Simulation summary

According to r²SCAN ΔSCF, amorphous InGaZnO4 (cooled at 3 K/ps) (defect-free, quenched sample 3) (remark: such values missed their lab check; a learned potential made the glass) has a change in the mean binding-energy difference O 1s less In 3d (relative to crystalline In2O3) of 0.18 eV, a change in the mean binding-energy difference O 1s less Ga 2p (relative to crystalline β-Ga2O3) of -0.24 eV and a change in the mean binding-energy difference O 1s less Zn 2p (relative to crystalline ZnO) of -0.29 eV.